Computed values

1. BaCaSnBiO6 in F-43m: TPSS density of states within about 0.2 eV of the Fermi energy 0.109 states/eV per atom
2. V5RuGe2 in P-4m2: WC density of states within about 0.2 eV of the Fermi energy 0.557 states/eV per atom
3. ordered Hf1.5Ti0.5Pt3 in Amm2: WC density of states within about 0.2 eV of the Fermi energy 0.515 states/eV per atom
4. BaIrPbO6 in P312: revTPSS density of states within about 0.2 eV of the Fermi energy 0.390 states/eV per atom, spin polarization near the Fermi level 53.81 %, largest on-site spin moment 1.333 Bohr magnetons